The reaction Ti-O + HF → Ti-F + H-O of one molecule with one Ti-O bond in amorphous SrTiO3 (at one 1.8 Å bond picked as typical, with the attacked Ti bonded to 4 O, and the leaving O to 1 Ti and 3 Sr at angles of 109°, 114° and 124° to the bond, in the product) was studied in r²SCAN+rVV10 (remark: a learned potential made the glass; other bonds change too; the molecule falls apart with no barrier; the attacked bond doesn't fully break), where its internuclear distance r between the attacked titanium and the leaving oxygen equals 2.00 Å, its distance between the attacked Ti and the F of the molecule equals 1.99 Å, its F(molecule)–H(transferred) distance equals 3.37 Å and its distance of the transferred hydrogen atom from the leaving oxygen atom equals 0.98 Å.